Computed values

third transition state in the aqueous oxidation of the Si-Si bond of Si(OH)2-Si on an edge of a ten-atom cage cut from silicon and capped with H, as on a (100) face (a cluster model of silicon) by H2O2 with HCl, 3 further explicit waters, etchant at 1 mol/L, its parts already together, multistep oxidation; at this point: Si-O forms, Si-Si breaks, O-O breaks and H transfer by B3LYP-D4/C-PCM => silicon–silicon separation along the bond to the leaving group 2.472 angstrom, imaginary frequency magnitude 467 cm⁻¹
the second transition state in the aqueous oxidation of the Si-Si bond of Si(OH)-Si at a corner of a ten-atom cage cut from silicon and capped with H, as on a (111) face (a cluster model of silicon) by H2O2 with HCl, 3 further explicit waters, etchant at 1 mol/L, its parts already together, multistep oxidation; at this point: Si-O forms, Si-Si breaks, O-O breaks and H transfer by B3LYP-D4/C-PCM => silicon–silicon separation along the bond to the leaving group 2.434 angstrom, imaginary frequency magnitude 434 cm⁻¹